Computed values

compound	symmetry	case	functional	E<sub>vac</sub> − E<sub>VBM</sub> [eV]
SrAs<sub>2</sub>O<sub>6</sub>	#162	(11-20) surface plane, slab thickness = 7.4 Å	GGA-PBEsol	7.18